* MgAg$_2$SiSe$_4$ (I-42m): r²SCAN average volume per atom 25.2 Å^3/atom
* Pd$_2$Ca$_3$ (R-3): BEEF-vdW average volume per atom 27.0 Å^3/atom
* WCsF$_7$ (Pa-3): r²SCAN average volume per atom 16.7 Å^3/atom
* TiCu$_4$Te$_4$ (R3m): r²SCAN average volume per atom 23.5 Å^3/atom